Computed values

one-shot HSE06 on r2SCAN+rVV10 orbitals and geometries gives a free-standing (101) slab of tetragonal (P42/nmc) ZrO2 with 5 cation layers (each surface loses 1 O per 45 Å² cell and gains 2 F per O lost, hkl referred to a 3.6 × 3.6 × 5.2 Å cell) (remark: this method missed its lab check; the k-mesh can miss a band edge) an average bulk-referenced IP of the two surfaces of 9.08 eV. one-shot HSE06 on r2SCAN+rVV10 orbitals and geometries predicts that a free-standing (110) slab of tetragonal (P42/nmc) HfO2 with 4 cation layers (Miller indices referred to a 3.6 × 3.6 × 5.2 Å cell, 2 H2O adsorbed per 26 Å² surface cell on each side) (remark: this method missed its lab check; sensitive to the arrangement of H; the k-mesh can miss a band edge) has an average bulk-referenced IP of the two surfaces of 6.54 eV. one-shot HSE06 on r2SCAN+rVV10 orbitals and geometries gives a free-standing α-Al2O3(11-20) slab (corundum, R-3c) with 6 cation layers (orientation referred to a 4.8 Å × 4.8 Å × 13.0 Å cell, in-plane strain εxx = εyy = +2%, uncovered faces) (remark: this method missed its lab check; the k-mesh can miss a band edge) an average bulk-referenced IP of the two surfaces of 9.40 eV. r2SCAN+rVV10 gives a freestanding (011)-oriented Hf0.5Zr0.5O2 thin film 8 cation layers thick, cut from the ferroelectric orthorhombic Pca2_1 phase (P ∥ c, alternating Hf/Zr planes, 1×2 cell, 1 adsorbed F⁻ (+ face) and 1 O → F (− face) per 75 Å²) (remark: the same calculation in HSE06 missed its lab check; the k-mesh can miss a band edge) a bulk-based ionization potential (IP) of the positive polar face of 7.28 eV and an IE from the bulk valence band edge (P⁻ face) of 7.50 eV. one-shot HSE06 on r2SCAN+rVV10 orbitals and geometries gives a free-standing (101) film of 4 cation layers cut from anatase (I41/amd) TiO2 (2×1 cell, with 2 H2O taken up on each face per 39 Å² cell) (remark: not checked against measurements; sensitive to the arrangement of H; the k-mesh can miss a band edge) an energy from the valence band maximum to the vacuum level (average of both surfaces) of 7.28 eV. one-shot HSE06 on r2SCAN+rVV10 orbitals and geometries predicts that an unsupported (11-20) nanosheet of 10 cation layers taken from the wurtzite polymorph of GaN (P6_3mc) (with 1 adsorbed NH3 per face in a 29 Å² surface unit cell) (remark: not checked against measurements; sensitive to the arrangement of H; the k-mesh can miss a band edge) has an energy from the valence band maximum to the vacuum level (average of both surfaces) of 6.01 eV, an EA (average of both surfaces) of 2.80 eV and a computed energy gap (counting any surface states) of 3.21 eV. r2SCAN+rVV10 predicts that a free-standing (101) film of 6 cation layers cut from tetragonal (P42/nmc) ZrO2 (indexed on a 3.6 × 3.6 × 5.2 Å cell, bare, doped with 1 Ge for Zr per 45 Å² cell, dopants in the second cation layer) (remark: not checked against measurements; the k-mesh can miss a band edge) has an ionisation energy I for the face near the dopant sites of 6.92 eV, an ionisation potential of the surface furthest from the dopants of 7.14 eV, an electron affinity Eea of the film face nearer the dopant atoms of 2.67 eV, a far-side electron affinity of 2.89 eV and a computed energy gap (counting any surface states) of 4.25 eV. one-shot HSE06 on r2SCAN+rVV10 orbitals and geometries predicts that a free-standing α-Ga2O3(01-12) slab (corundum, R-3c) with 8 cation layers (Miller indices referred to a 5.0 × 5.0 × 13.4 Å cell, 1 HF adsorbed per 27 Å² surface cell on each side) (remark: not checked against measurements; sensitive to the arrangement of H; the k-mesh can miss a band edge) has an energy from the valence band maximum to the vacuum level (average of both surfaces) of 9.08 eV, an EA (average of both surfaces) of 4.77 eV and a computed energy gap (counting any surface states) of 4.30 eV.